We ran r2SCAN on Cu1 Ti2 Zn1 in No. 225 and found that its ε′(633 nm) is 3.8 and its dielectric loss factor ε″ at 633 nm wavelength is 18.